First-principles data

According to HSE06, UKRbBr6 (P-31c, no. 163) has a largest sphere-integrated U moment magnitude of 1.94 μB.
At the r2SCAN+rVV10 level, ordered Na1.5Li0.5PuTe3 (C2/m, no. 12) shows a computed smallest valence-to-conduction band separation at the same k-point of 0.31 eV and a computed band-gap energy (incl. SOC) of 0.19 eV.
According to r2SCAN, Zn2MgLa (Fm-3m, no. 225) has a Fermi-level density of states of 0.39 per eV per atom.
According to HSE06, CaFe4P4O16 (P-1, no. 2) has a computed band gap of 1.6 eV.
At the r2SCAN + spin-orbit coupling level, Hf3Sr4O10 (Cmce, no. 64) shows a spin-orbit-induced spin splitting in the valence band of 0.00 meV, a linear-in-k valence-band spin-splitting parameter of 0.00 eV Å, a conduction-band spin splitting Δc of 0.00 meV and a CB spin-splitting coefficient α of 0.00 eV Å.
According to r2SCAN, Ga8PtPd2 (C2/m, no. 12) has a real permittivity ε′ at 633 nm of -12 and an imaginary part of the dielectric constant at a wavelength of 633 nm of 27.
At the r2SCAN level, Pt2Ir5La12 (C2/m, no. 12) shows an unscreened plasma frequency of 1.83 eV, an RMS Fermi velocity of 2.31 ×10⁵ m/s, a λ × ρ0 of 36.5 ×10⁻¹⁶ Ω m², a minimum plasma frequency of 1.64 eV, a maximum plasma frequency of 2.06 eV and a ρλ product along the best axis of 29.9 ×10⁻¹⁶ Ω m².
According to r2SCAN, ordered Sr0.25Ca0.75Zn2 (P3m1, no. 156) has an Im ε_inter at ħω = 3 eV of 5.7 and an Im ε_inter at ħω = 5 eV of 5.6.
At the r2SCAN level, Ga6Hf5 (Cmmm, no. 65) shows a density of states at the Fermi level with spin-orbit coupling of 0.45 per eV per atom.
According to r2SCAN, Ga4Zn3Mg2 (Fmmm, no. 69) has a D_calc of 5.66 g cm⁻³.
According to r2SCAN, Ru3MnSc4 (I4/mmm, no. 139) has an orbital-resolved DOS at EF for Sc 3d (eV⁻¹ per Sc atom) of 0.47, an orbital-resolved DOS at EF for Mn 3d (eV⁻¹ per Mn atom) of 0.35 and an orbital-resolved DOS at EF for Ru 4d (eV⁻¹ per Ru atom) of 0.28.
At the r2SCAN level, AuRhSr2 (Amm2, no. 38) shows a reflectivity at 450 nm of 48 %, a reflectivity at 550 nm of 52 %, a reflectivity at 633 nm of 49 % and a reflectivity at 650 nm of 49 %.